W2IrNi [P4/mmm] / PBEsol / Debye temperature from elastic constants: 394.5 K